DFT results

Task: estimate the GGA-PBEsol result for SnNb4C2P in No. 187.
Answer: V/N 14.4 Å³/atom